Calculated properties

Formula & Space group & System & Functional & Remark & Result \\
\hline
intermetallic UCoNi & Imma, No. 74 & - & r2SCAN & - & elongation of the equilibrium shape 1.01; flatness of the equilibrium shape 1.085; mean surface energy of the equilibrium shape 1.93 J/m²; formation energy of a 5 nm particle 0.068 eV per atom; sphericity of the equilibrium shape 0.97 \\
BaZnOSe(10$\bar{1}$0) slab & P6$_3$mc, No. 186 & - & r2SCAN & on (10−10), next to O and Zn & barrier to splitting adsorbed H2 in r2SCAN 0.77 eV; barrier to splitting gaseous H2 in r2SCAN 0.696 eV; energy of H2's fragments side by side in r2SCAN -0.45 eV; transition-state energy for splitting H2 in r2SCAN 0.70 eV \\
titanium vanadium oxide TiV$_2$O$_7$ & Pa$\bar{3}$, No. 205 & Mn$_{Ti}$ center & the study of a defect (r2SCAN, along one configuration coordinate) & - & width of the defect's emission band at half its height, at 300 K 0.67 eV; defect's Huang-Rhys factor 8.8 \\
manganese cobalt boride MnCoB & Fmmm, No. 69 & (101) surface plane & r2SCAN & - & work function 4.2 eV \\
strontium gallium silicide Sr$_3$Ga$_2$Si$_2$ & Immm, No. 71 & - & r2SCAN & - & shear modulus 36 GPa; Young's modulus 86 GPa \\
neodymium cobalt boride Nd$_3$Co$_{13}$B$_2$ & P6/mmm, No. 191 & - & r2SCAN & - & density 8.48 g/cm³; energy above competing phases 66 meV/atom; states at Fermi level 0.89 per eV per atom \\
ScSbO$_4$ & Cmmm, No. 65 & - & HSE06 & - & volume 12 Å³ per atom \\
alpha-Nb$_2$C & Pnma, No. 62 & dilute limit of Si doping & r2SCAN & - & heat of solution of Si on C's site 1.23 eV; heat of solution of Si on C's site at saturation 3.20 eV; change of volume by one atom of Si on C's site 11.4 Å³ \\